the gas-phase dissociative electron attachment e⁻ + Zr(OMe)4 → Zr(OMe)3 + OCH3⁻ was studied in PBE0-D3(BJ)//ωB97X-D3(BJ) (remark: not checked against measurements), where its 0 K thermochemical threshold energy equals 3.27 eV.